the gas-phase reaction HfF4(NMe3) → HfF4 + NMe3 by ωB97M(2)//PBE0-D3(BJ) (remark: not checked against measurements) → bond strength as the dissociation enthalpy at T = 298 K 122.1 kJ/mol
gas-phase reaction Y(tfac)3 → Y(tfac)2 + tfac, tfac: trifluoroacetylacetonato by r²SCAN-D4//PBE0-D3(BJ) (remark: not checked against measurements; the functionals disagree widely; the program warned about an electronic state) → bond strength as the dissociation enthalpy at T = 298 K 454.9 kJ/mol
gas-phase reaction ScCl3(OH2) → ScCl3 + H2O by ωB97M(2)//PBE0-D3(BJ) (remark: not checked against measurements) → bond strength as the dissociation enthalpy at T = 298 K 122.7 kJ/mol
gas-phase reaction TiCp(OMe)3 → TiCp(OMe)2 + OMe by CCSD(T)//PBE0-D3(BJ) (remark: not checked against measurements) → bond strength as the dissociation enthalpy at T = 298 K 359.8 kJ/mol